{"formula": "Tl2LaAcS4", "sg": "#10", "xc": "r2SCAN", "formation energy per atom [eV/atom]": -1.76}
{"formula": "Al2GaZnLa", "sg": "#44", "xc": "mBEEF", "remark": "doubtful: it includes the strain energy of another functional's geometry", "formation energy per atom [eV/atom]": -0.50}